CuP₂O₆ (space group #13) by r2SCAN+U+rVV10 → K0 46 GPa
Cu₂HgSiTe₄ (space group #62) by r2SCAN+rVV10 → K0 40 GPa
Zn2GaPN4 (space group P21) by r²SCAN → K0 194 GPa
Sc₂Zr₂GeSi₂Se (space group #63) by r²SCAN → K0 111 GPa
ordered PtSn₀.₅Ge₀.₅ (space group #59) by r²SCAN → K0 154 GPa
InAs₃O₉ (space group #14) by r²SCAN → K0 20 GPa
CrTaMo₂O₁₀ (space group #11) by r2SCAN+U → K0 112 GPa
NiGeAs (space group #31) by r²SCAN → K0 122 GPa